Simulation summary

Calculations on ScCu3Ag2 (space group No. 160) with PET-MAD-S 1.6 (machine-learned potential) (remark: doubtful: the cell and its end members may not have kept one structure) yield an enthalpy of mixing ΔH_mix from the F-43m end members ScCu5 and ScAg5 of -17.06 meV per atom.